First-principles data

Within HSE06 hybrid DFT, Rb3NaCd2F9 (space group P-3m1) is found to have a sizes of the largest moments within atomic spheres (Cd) of 0.12 μB and a sizes of the largest moments within atomic spheres (F) of 0.11 μB.
Within HSE06 hybrid DFT, SrCuNi2F8 (space group Cmmm) is found to have a sizes of the largest moments within atomic spheres (Ni) of 1.76 μB and a sizes of the largest moments within atomic spheres (Cu) of 0.83 μB.
La5Nb2O12 (space group C2/m) was studied in HSE06 hybrid DFT, where its sizes of the largest moments within atomic spheres (Nb) equals 0.21 μB.
RbCdRuBr6 (space group C2) was studied in HSE06 hybrid DFT, where its sizes of the largest moments within atomic spheres (Ru) equals 0.81 μB.
Within HSE06 hybrid DFT, AgTiO3 (space group P-1) is found to have a sizes of the largest moments within atomic spheres (Ag) of 0.42 μB.
nickel(II) metavanadate (space group C2/c) was studied in HSE06 hybrid DFT, where its sizes of the largest moments within atomic spheres (Ni) equals 1.71 μB.
Within HSE06 hybrid DFT, KAc2IrO6(O2) (space group P2/m) is found to have a sizes of the largest moments within atomic spheres (Ir) of 0.75 μB and a sizes of the largest moments within atomic spheres (O) of 0.28 μB.
Within HSE06 hybrid DFT, K2PbUBr8 (space group P2/m) is found to have a sizes of the largest moments within atomic spheres (U) of 1.94 μB.
Within HSE06 hybrid DFT, BiFe(AsO4)2 (space group I-4m2) is found to have a sizes of the largest moments within atomic spheres (Fe) of 4.23 μB.
Within HSE06 hybrid DFT, V3Br7Cl (space group P3m1) is found to have a sizes of the largest moments within atomic spheres (V) of 2.46 μB.
Within HSE06 hybrid DFT, Ag7ZnF12 (space group R-3) is found to have a sizes of the largest moments within atomic spheres (Ag) of 0.31 μB and a sizes of the largest moments within atomic spheres (F) of 0.14 μB.
PbMoP2O8 (space group C2/c) was studied in HSE06 hybrid DFT, where its sizes of the largest moments within atomic spheres (Mo) equals 1.01 μB and its sizes of the largest moments within atomic spheres (O) equals 0.25 μB.
Within HSE06 hybrid DFT, Na3Y2MoO6 (space group C2/m) is found to have a sizes of the largest moments within atomic spheres (Mo) of 1.78 μB.
MnZrF6 (space group C2/m) was studied in HSE06 hybrid DFT, where its sizes of the largest moments within atomic spheres (Mn) equals 4.24 μB.
Within HSE06 hybrid DFT, CrRhGeO6 (space group P42nm) is found to have a sizes of the largest moments within atomic spheres (Cr) of 1.81 μB, a sizes of the largest moments within atomic spheres (Rh) of 0.53 μB and a sizes of the largest moments within atomic spheres (O) of 0.11 μB.
Within HSE06 hybrid DFT, caesium hexafluorocobaltate(IV) (space group Fm-3m) is found to have a sizes of the largest moments within atomic spheres (Co) of 0.94 μB.
Sc(O2)(PO4) (space group P21/c) was studied in HSE06 hybrid DFT, where its sizes of the largest moments within atomic spheres (O) equals 0.56 μB.
Within HSE06 hybrid DFT, TlZnRuF6 (space group Imma) is found to have a sizes of the largest moments within atomic spheres (Ru) of 0.65 μB.
Tl2CoMnCl6 (space group P-1) was studied in HSE06 hybrid DFT, where its sizes of the largest moments within atomic spheres (Mn) equals 4.46 μB and its sizes of the largest moments within atomic spheres (Co) equals 2.67 μB.
FeTi5(PO4)6 (space group P1) was studied in HSE06 hybrid DFT, where its sizes of the largest moments within atomic spheres (Fe) equals 3.45 μB and its sizes of the largest moments within atomic spheres (Ti) equals 1.25 μB.
Within HSE06 hybrid DFT, RbMnZrF7 (space group Cmcm) is found to have a sizes of the largest moments within atomic spheres (Mn) of 4.31 μB.
Within HSE06 hybrid DFT, Li2NbF6 (space group P-31m) is found to have a sizes of the largest moments within atomic spheres (Nb) of 0.51 μB.
Within HSE06 hybrid DFT, ordered Cs0.5Na0.5N2 (space group I41/amd) is found to have a sizes of the largest moments within atomic spheres (N) of 0.12 μB.
Within HSE06 hybrid DFT, NiSc2SnO6 (space group R3) is found to have a sizes of the largest moments within atomic spheres (Ni) of 1.72 μB.
SrCuZrS3 (space group Cmcm) was studied in HSE06 hybrid DFT, where its sizes of the largest moments within atomic spheres (Zr) equals 0.50 μB.
Within HSE06 hybrid DFT, BaY(PO4)2 (space group C2/m) is found to have a sizes of the largest moments within atomic spheres (O) of 0.35 μB.
Within HSE06 hybrid DFT, CeDy2TmN4 (space group P2/m) (remark: 4f moments left out) is found to have a sizes of the largest moments within atomic spheres (Ce) of 0.73 μB.
Rb3SrNi2F9 (space group P-3m1) was studied in HSE06 hybrid DFT, where its sizes of the largest moments within atomic spheres (Ni) equals 1.75 μB.
Within HSE06 hybrid DFT, Li2MnNpCl8 (space group P2/m) is found to have a sizes of the largest moments within atomic spheres (Mn) of 4.45 μB and a sizes of the largest moments within atomic spheres (Np) of 2.85 μB.
KLiVF6 (space group C2) was studied in HSE06 hybrid DFT, where its sizes of the largest moments within atomic spheres (V) equals 0.79 μB.
CaAg(SO4)2 (space group P-1) was studied in HSE06 hybrid DFT, where its sizes of the largest moments within atomic spheres (Ag) equals 0.53 μB.
Cs3Sr2CeO6 (space group C2/m) was studied in HSE06 hybrid DFT, where its sizes of the largest moments within atomic spheres (O) equals 0.23 μB.